{"compound": "VFeO3", "space_group": "R3", "method": "DFT-HSE06", "remark": "doubtful", "ΔHf [eV per atom]": -2.26}